Compound & Symmetry & Theory & Remark & K$_{0}$ [GPa] \\
\hline
ScAuGa & #189 & PET-OMAD-S (machine-learned potential) & - & 108 \\
Mg$_{4}$Co & #72 & EAM (force field) & doubtful: it relaxed to a cell whose proportions differ from the given one's by over 8% & 44 \\
Co3Ga2In2 & R-3m & PET-OMat-S (machine-learned potential) & - & 116 \\
Co5NiCu & I4mm & SevenNet-0 (machine-learned potential) & - & 197 \\